{"formula": "NbFeGa", "sg": "P-62m", "xc": "r2SCAN meta-GGA", "volume dependence of the magnetic moment, ∂ln m/∂ln V": 2.78, "bulk modulus −V(∂P/∂V) [GPa]": 146}
{"formula": "MgCrTeO6", "sg": "P-31c", "xc": "r2SCAN meta-GGA", "volume dependence of the magnetic moment, ∂ln m/∂ln V": 1.34, "bulk modulus −V(∂P/∂V) [GPa]": 185}
{"formula": "Ti2CoIr2CuIn2", "sg": "P-4m2", "xc": "r2SCAN meta-GGA", "volume dependence of the magnetic moment, ∂ln m/∂ln V": 0.81, "bulk modulus −V(∂P/∂V) [GPa]": 181}
{"formula": "Sc2ZrSn", "sg": "P4/mmm", "xc": "r2SCAN meta-GGA", "volume dependence of the magnetic moment, ∂ln m/∂ln V": 1.90, "bulk modulus −V(∂P/∂V) [GPa]": 77.6}
{"formula": "BaCa3Pd", "sg": "Pm-3m", "xc": "r2SCAN meta-GGA", "volume dependence of the magnetic moment, ∂ln m/∂ln V": -0.08, "bulk modulus −V(∂P/∂V) [GPa]": 24.0}
{"formula": "GdCoIn5", "sg": "P4/mmm", "xc": "r2SCAN meta-GGA", "volume dependence of the magnetic moment, ∂ln m/∂ln V": 0.98, "bulk modulus −V(∂P/∂V) [GPa]": 72.4}
{"formula": "Hf4MnCu", "sg": "P4/mmm", "xc": "r2SCAN meta-GGA", "volume dependence of the magnetic moment, ∂ln m/∂ln V": 0.62, "bulk modulus −V(∂P/∂V) [GPa]": 108}
{"formula": "Sc5MgGa3", "sg": "P63/mcm", "xc": "r2SCAN meta-GGA", "volume dependence of the magnetic moment, ∂ln m/∂ln V": 0.49, "bulk modulus −V(∂P/∂V) [GPa]": 74.6}
{"formula": "Ba6Sr3Ca2", "sg": "C2/m", "xc": "r2SCAN meta-GGA", "volume dependence of the magnetic moment, ∂ln m/∂ln V": 0.04, "bulk modulus −V(∂P/∂V) [GPa]": 9.7}
{"formula": "Nd2Fe15Al2", "sg": "R-3m", "xc": "r2SCAN meta-GGA", "remark": "4f moments left out", "volume dependence of the magnetic moment, ∂ln m/∂ln V": 0.64, "bulk modulus −V(∂P/∂V) [GPa]": 117}
{"formula": "Ti2Fe", "sg": "Cmcm", "xc": "r2SCAN meta-GGA", "volume dependence of the magnetic moment, ∂ln m/∂ln V": 6.12, "bulk modulus −V(∂P/∂V) [GPa]": 116}
{"formula": "Ga2CrTe4", "sg": "P-3m1", "xc": "r²SCAN+rVV10", "volume dependence of the magnetic moment, ∂ln m/∂ln V": 0.42, "bulk modulus −V(∂P/∂V) [GPa]": 31.4}
{"formula": "ZrCo2Ga5", "sg": "I4/mmm", "xc": "r2SCAN meta-GGA", "volume dependence of the magnetic moment, ∂ln m/∂ln V": 6.34, "bulk modulus −V(∂P/∂V) [GPa]": 124}
{"formula": "La4Al3Sn", "sg": "Pmm2", "xc": "r2SCAN meta-GGA", "volume dependence of the magnetic moment, ∂ln m/∂ln V": -0.14, "bulk modulus −V(∂P/∂V) [GPa]": 50.1}
{"formula": "Mn3Co", "sg": "I4/mmm", "xc": "r2SCAN meta-GGA", "volume dependence of the magnetic moment, ∂ln m/∂ln V": 0.73, "bulk modulus −V(∂P/∂V) [GPa]": 105}
{"formula": "LaNiRhAsP", "sg": "P4/nmm", "xc": "r2SCAN meta-GGA", "volume dependence of the magnetic moment, ∂ln m/∂ln V": 4.66, "bulk modulus −V(∂P/∂V) [GPa]": 141}
{"formula": "NbV2Sn", "sg": "Ama2", "xc": "r2SCAN meta-GGA", "volume dependence of the magnetic moment, ∂ln m/∂ln V": 4.05, "bulk modulus −V(∂P/∂V) [GPa]": 134}
{"formula": "Y5HfZn6", "sg": "Immm", "xc": "r2SCAN meta-GGA", "volume dependence of the magnetic moment, ∂ln m/∂ln V": -0.43, "bulk modulus −V(∂P/∂V) [GPa]": 72.6}
{"formula": "Ti8VGe2", "sg": "C2/m", "xc": "r2SCAN meta-GGA", "volume dependence of the magnetic moment, ∂ln m/∂ln V": 3.50, "bulk modulus −V(∂P/∂V) [GPa]": 113}
{"formula": "Ba2NiNbO6", "sg": "Fm-3m", "xc": "r²SCAN+U", "volume dependence of the magnetic moment, ∂ln m/∂ln V": 2.12, "bulk modulus −V(∂P/∂V) [GPa]": 139}
{"formula": "Cu2CrTi3S8", "sg": "R-3m", "xc": "r2SCAN meta-GGA", "volume dependence of the magnetic moment, ∂ln m/∂ln V": 2.87, "bulk modulus −V(∂P/∂V) [GPa]": 97.2}
{"formula": "MnCo5Zn2", "sg": "I4/mmm", "xc": "r2SCAN meta-GGA", "volume dependence of the magnetic moment, ∂ln m/∂ln V": 0.64, "bulk modulus −V(∂P/∂V) [GPa]": 166}
{"formula": "La2Rh3PtP4", "sg": "P-4m2", "xc": "r2SCAN meta-GGA", "volume dependence of the magnetic moment, ∂ln m/∂ln V": 1.94, "bulk modulus −V(∂P/∂V) [GPa]": 158}
{"formula": "HoMnGe", "sg": "Pnma", "xc": "r2SCAN meta-GGA", "remark": "4f moments left out", "volume dependence of the magnetic moment, ∂ln m/∂ln V": 0.60, "bulk modulus −V(∂P/∂V) [GPa]": 83.6}
{"formula": "ZnRhTeO6", "sg": "P-31c", "xc": "r2SCAN meta-GGA", "volume dependence of the magnetic moment, ∂ln m/∂ln V": 0.08, "bulk modulus −V(∂P/∂V) [GPa]": 140}
{"formula": "Mn2FeInN", "sg": "P4/mmm", "xc": "r2SCAN meta-GGA", "volume dependence of the magnetic moment, ∂ln m/∂ln V": 0.82, "bulk modulus −V(∂P/∂V) [GPa]": 120}
{"formula": "LaYSc4", "sg": "Cmcm", "xc": "r2SCAN meta-GGA", "volume dependence of the magnetic moment, ∂ln m/∂ln V": 3.39, "bulk modulus −V(∂P/∂V) [GPa]": 43.7}
{"formula": "MgFe6As4", "sg": "P-6m2", "xc": "r2SCAN meta-GGA", "volume dependence of the magnetic moment, ∂ln m/∂ln V": 1.16, "bulk modulus −V(∂P/∂V) [GPa]": 98.5}
{"formula": "MgVPd2", "sg": "P4/mmm", "xc": "r2SCAN meta-GGA", "volume dependence of the magnetic moment, ∂ln m/∂ln V": 1.29, "bulk modulus −V(∂P/∂V) [GPa]": 126}
{"formula": "Ba4In3Sn", "sg": "Pmm2", "xc": "r2SCAN meta-GGA", "volume dependence of the magnetic moment, ∂ln m/∂ln V": 0.06, "bulk modulus −V(∂P/∂V) [GPa]": 24.9}
{"formula": "Y6NiGa2", "sg": "P-62m", "xc": "r2SCAN meta-GGA", "volume dependence of the magnetic moment, ∂ln m/∂ln V": 0.20, "bulk modulus −V(∂P/∂V) [GPa]": 58.3}
{"formula": "GdRe4Si2", "sg": "Pnnm", "xc": "r2SCAN meta-GGA", "volume dependence of the magnetic moment, ∂ln m/∂ln V": 0.03, "bulk modulus −V(∂P/∂V) [GPa]": 251}